First-principles data

amorphous oxide with a metal composition of In:Ga:Zn = 2:1:3, Zn atom (bonded to 5 O; to 4 O without the defect; 2.61 Å from the defect) at interstitial H (charge +1; as a hydroxyl; nearest metals Ga at 2.2 Å, Zn at 2.4 Å, Zn at 2.6 Å, Ga at 2.9 Å and In at 2.9 Å) by HSE06 on r2SCAN geometries (remark: such values missed their lab check; a learned potential made the glass) => QCC C_Q for Zn-67 -19.2 MHz
amorphous In-Ga-Zn oxide (In:Ga:Zn = 2:1:1), O atom (bonded to 2 In, 1 Ga and 1 Zn; 3.33 Å from the defect) at an O vacancy with one H 2.2 Å away (charge -1; as H on metal; the missing O was bonded to 1 In and 2 Ga; the metals nearest to the vacant site are Ga at 1.0 Å, Ga at 1.8 Å, In at 2.7 Å, In at 3.0 Å and Zn at 3.4 Å) by r²SCAN (remark: such values missed their lab check; a learned potential made the glass; metals trap two of the electrons, and in HSE06 such forms are almost never as stable as charge +1) => C_Q (e²qQ/h) of ¹⁷O -1.85 MHz, EFG asymmetry parameter η 0.18
monoclinic ZrO2 [P21/c], Nb on Zr's site next to Sr on Zr's site, charge 0, spin 1/2, about C1 symmetry, nucleus: O with 1 O at 2.09 Å and 4 Zr at 2.21 to 2.48 Å, 2.09 Å from the atom with the most spin by r2SCAN on HSE06 geometries (remark: this charge is never the stable one) => ¹⁷O quadrupole coupling constant -6.39 MHz, net unpaired spin inside the atomic Voronoi polyhedron 0.428 electrons
the aqueous cleavage of the Si-Ge bond of Si(OH)F2-GeH3 (a cluster model of SiGe) by HF, 3 further explicit waters, etchant at 1 mol/L, associative path by r2SCAN-D4/SMD//B3LYP-D4 (remark: this method missed its lab check; ωB97M-V's barriers for Ge and SiGe are far above those from measured etch rates) => ΔG‡ at 25 °C (maximum rise in G from the reactants or any prior minimum) 65.2 kJ mol⁻¹, per-bond log10 TST rate (rate in s⁻¹) for 1 M etchant at T = 25 °C 1.4
near-interface Se vacancy in the amorphous Al$_{2}$O$_{3}$/monolayer WSe$_{2}$ stack, depth 1.6 Å in the WSe$_{2}$ monolayer from interface 1, 3 W neighbours by HSE06+D3(BJ) (remark: one site in one model; one charge is only metastable; includes a wider rearrangement of the stack; this method missed its lab check) => thermodynamic charge transition level ε(-1/-2) relative to the valence band maximum of monolayer WSe$_{2}$ 1.86 eV, (-1/-2) transition level below the conduction band minimum of monolayer WSe$_{2}$ -0.11 eV, E(-1/-2) − E$_{V}$, with E$_{V}$ of amorphous Al$_{2}$O$_{3}$ 4.29 eV, thermodynamic transition level (-1/-2), energy below the conduction band minimum of amorphous Al$_{2}$O$_{3}$ 1.15 eV
monoclinic HfO$_{2}$, tin–yttrium complex (Sn$_\text{Hf}$–Y$_\text{Hf}$), defect charge of -1 by r²SCAN (remark: such values missed their lab check) => O 1s E$_{B}$(defective) − E$_{B}$(pristine) in the initial-state picture for an atom 4.2 Å from the defect centre -0.44 eV
amorphous indium gallium oxide with an atomic In:Ga ratio of 2:1, O atom (neighbours Ga at 1.97 Å (which has 6 O), In at 2.06 Å (5 O), In at 2.22 Å (6 O), Ga at 2.30 Å (5 O); 2.05 Å from the defect) at an O vacancy (charge +2; the missing O was bonded to 2 In and 1 Ga; nearest metals In at 2.2 Å, In at 2.2 Å, Ga at 2.9 Å, In at 3.1 Å and Ga at 3.2 Å) by r2SCAN ΔSCF (remark: not checked against measurements; a learned potential made the glass; without the cell's charged background, about 0.2 eV higher per unit of positive charge) => O 1s XPS binding energy shift vs. the mean over O atoms in the defect-free film -0.03 eV
ordered Hf$_{0.5}$Zr$_{0.5}$O$_{2}$ [Cmmm], substitutional platinum on the hafnium site by G0W0@r2SCAN + r2SCAN relaxation energies (remark: spin-orbit coupling matters here, and is left out; less sure for a partly filled d or f shell; a charge may not be stable; the host's gap may be too narrow; not converged with the cell's size; not checked against measurements) => (0/1-) acceptor level above the valence band 3.42 eV, (1-/2-) double acceptor level above the valence band 3.51 eV